First-principles data

BaSr3F4I4, two-dimensional (2D) nanosheet by PBE+D3(BJ) (remark: doubtful: it includes the strain energy of another functional's geometry) => enthalpy of mixing from the two-dimensional end members SrFI and BaFI of the same structure type 9.503 meV/atom